Relaxed structures from a DFT study of the reaction Mo(N(CH3)2)4* → Mo(N(CH3)2)3* + N(CH3)2* on Si-terminated tetragonal MoSi2(112) precovered with 4.8 CH3 per nm²

They can include metastable forms and reference structures, such as a clean host or a free molecule. Learned potentials proposed many of the starting structures, and made any amorphous part.

A slab (C8H24Mo32Si80), relaxed in rev-vdW-DF2 with the first 64 atoms held:
144
Lattice="12.8556 0 0 -0.0108 12.8556 0 0 0 27.5" pbc="T T F"
Si 0.033 0.033 6
Si 6.461 0.033 6
Si 3.244 3.247 6
Si 9.672 3.247 6
Si 0.028 6.461 6
Si 6.456 6.461 6
Si 3.239 9.675 6
Si 9.667 9.675 6
Si 4.03 0.817 6.673
Si 10.458 0.817 6.673
Si 0.814 4.031 6.673
Si 7.242 4.031 6.673
Si 4.025 7.245 6.673
Si 10.453 7.245 6.673
Si 0.808 10.459 6.673
Si 7.236 10.459 6.673
Mo 1.63 1.631 7.321
Mo 8.058 1.631 7.321
Mo 4.841 4.845 7.321
Mo 11.269 4.845 7.321
Mo 1.624 8.059 7.321
Mo 8.052 8.059 7.321
Mo 4.836 11.273 7.321
Mo 11.263 11.273 7.321
Si 5.657 2.445 7.968
Si 12.085 2.445 7.968
Si 2.44 5.659 7.968
Si 8.868 5.659 7.968
Si 5.652 8.873 7.968
Si 12.079 8.873 7.968
Si 2.435 12.087 7.968
Si 8.863 12.087 7.968
Si 0.015 0.015 8.641
Si 6.443 0.015 8.641
Si 3.226 3.229 8.641
Si 9.654 3.229 8.641
Si 0.01 6.443 8.641
Si 6.438 6.443 8.641
Si 3.221 9.657 8.641
Si 9.649 9.657 8.641
Mo 4.042 0.829 9.289
Mo 10.47 0.829 9.289
Mo 0.826 4.043 9.289
Mo 7.253 4.043 9.289
Mo 4.037 7.257 9.289
Mo 10.465 7.257 9.289
Mo 0.82 10.471 9.289
Mo 7.248 10.471 9.289
Si 1.642 1.643 9.937
Si 8.069 1.643 9.937
Si 4.853 4.857 9.937
Si 11.281 4.857 9.937
Si 1.636 8.071 9.937
Si 8.064 8.071 9.937
Si 4.847 11.285 9.937
Si 11.275 11.285 9.937
Si 5.639 2.427 10.609
Si 12.066 2.427 10.609
Si 2.422 5.641 10.609
Si 8.85 5.641 10.609
Si 5.633 8.855 10.609
Si 12.061 8.855 10.609
Si 2.417 12.069 10.609
Si 8.845 12.069 10.609
Mo 6.454 0.027 11.231
Mo 3.224 3.231 11.24
Mo 0.007 6.438 11.25
Mo 6.431 6.439 11.249
Mo 3.206 9.64 11.235
Mo 9.648 9.654 11.242
Mo 0.011 0.021 11.251
Mo 9.66 3.224 11.258
Si 0.809 4.021 11.848
Si 4.059 0.783 11.868
Si 10.443 0.819 11.877
Si 7.237 4.015 11.878
Si 4.019 7.241 11.864
Si 10.443 7.244 11.87
Si 0.807 10.45 11.864
Si 7.205 10.485 11.869
Si 1.653 1.624 12.733
Si 11.257 4.859 12.745
Si 8.016 1.584 12.77
Si 4.851 4.849 12.767
Si 1.63 8.065 12.756
Si 8.057 8.076 12.755
Si 11.266 11.281 12.757
Si 4.955 11.391 13.023
Mo 5.617 2.415 13.133
Mo 8.834 5.638 13.12
Mo 5.623 8.849 13.119
Mo 12.053 8.85 13.123
Mo 8.836 12.041 13.133
Mo 2.41 12.055 13.118
Mo 12.053 2.408 13.166
Mo 2.406 5.628 13.153
Si 0.055 0.02 13.827
Si 3.265 3.248 13.82
Si 9.654 3.244 13.823
Si 0.004 6.499 13.838
Si 6.464 6.479 13.829
Si 3.266 9.706 13.796
Si 9.696 9.672 13.826
Si 6.574 0.144 14.278
Si 0.774 4.006 14.3
Si 10.483 0.682 14.499
Si 3.931 0.832 14.456
Si 7.167 4.04 14.49
Si 3.987 7.231 14.468
Si 10.386 7.217 14.484
Si 0.776 10.409 14.475
Si 7.263 10.352 14.456
C 6.83 0.403 16.175
C 3.617 0.817 16.34
C 7.24 10.052 16.343
C 10.585 0.744 16.406
C 7.196 4.149 16.398
C 3.953 7.191 16.371
C 10.396 7.184 16.389
C 0.764 10.392 16.38
H 7.866 0.171 16.454
H 2.55 1.044 16.493
H 6.599 1.439 16.455
H 7.44 8.979 16.501
H 11.507 1.249 16.727
H 7.702 5.07 16.723
H 4.202 6.176 16.72
H 10.652 6.168 16.731
H 2.937 7.43 16.723
H 1.018 9.38 16.735
H 12.606 10.634 16.739
H 9.724 1.294 16.816
H 7.733 3.288 16.823
H 6.168 4.143 16.793
H 9.39 7.428 16.767
H 4.666 7.908 16.804
H 11.12 7.899 16.805
H 6.241 10.268 16.752
H 1.479 11.112 16.803
H 6.156 12.601 16.756
H 10.555 12.576 16.817
H 3.801 12.67 16.752
H 4.223 1.555 16.884
H 7.99 10.644 16.886
